Simulation summary

1. PbSi9 (space group I-4), +3.6% shear strain between [110] and [001]: PET-OMAD-S (machine-learned potential) energy relative to the unstrained cell 4.726 meV/atom, shear stress 1.970 GPa
2. AlB3N4 (space group Pmm2), at 4 GPa: GFN1-xTB (tight binding) (remark: doubtful) hole mass (harmonic mean over directions) 1.331 m_e
3. Pb2CdAs2 (space group Cmc21), +1.5% shear strain between [100] and [001]: PET-OMat-S (machine-learned potential) energy relative to the unstrained cell 0.302 meV/atom, shear stress 0.217 GPa
4. hexagonal Ge2Sb2Te5 (space group P-3m1), at 4.5 GPa: rev-vdW-DF2 lattice constant a 4.168 Å, lattice constant c 16.50 Å, density 6.866 g/cm³, mean distance to the nearest neighbour 2.939 Å, shortest distance from Te to its first shell of neighbours 2.908 Å, longest distance from Te to its first shell of neighbours 3.119 Å [measured: Ge2Sb2Te5 (stable trigonal, P-3m1) at ambient pressure: a = 4.2, c = 17.2 Å (electron diffraction); Ge2Sb2Te5 (trigonal, P-3m1) at ambient pressure: density = 6.35 g/cm³ (single crystal, X-ray density)]